Calculated properties

## Mo$_{3}$W$_{2}$ (space group No. 12), neutral Mo vacancy (VMo) (site 1 of 2), W-rich environment, 25 atoms per supercell
PBEsol results
formation energy E$_{f}$: 3.20 eV

## open-framework Si (Si24), neutral single vacancy (VSi) (site 2 of 3), supercell size: 36 atoms, reference: pure elements
PBE results
remark: doubtful
formation energy E$_{f}$: 3.84 eV

## Al$_{4}$OsRu (space group No. 12), neutral Al vacancy (VAl) (next to 9 Al, 3 Os and 2 Ru), supercell size: 36 atoms, reference: pure elements
LAK results
remark: doubtful: it includes the strain energy of another functional's geometry
formation energy E$_{f}$: 3.27 eV

## NiPtSi$_{2}$ (space group No. 26), neutral Si-on-Ni antisite (SiNi), supercell size: 32 atoms, reference: pure elements
PBE results
remark: doubtful: it includes the strain energy of another functional's geometry
formation energy E$_{f}$: 3.23 eV